First-principles data

With r2SCAN with semicore states, we obtain for an O atom (bonded to 2 In and 1 Ga at 1.83 to 2.14 Å) in amorphous InGaZnO4 generated with a cooling rate of 3 K/ps (defect-free, melt-quenched sample 2) (remark: such values missed their lab check; a learned potential made the glass) an electric quadrupole coupling constant C_Q of the O-17 nucleus of 5.65 MHz.